{"formula": "Pd3Ag4", "sg": "Immm", "xc": "r2SCAN+D3(BJ)-ATM", "density of states within about 0.2 eV of the Fermi level [states/eV per atom]": 0.324}
{"formula": "Ta3Mo", "case": "(001)-oriented slab, about 11 Å thick ({332} on the underlying cubic axes), with W for the outermost Ta", "xc": "HSE06", "density of states within about 0.2 eV of the Fermi level [states/eV per atom]": 0.582}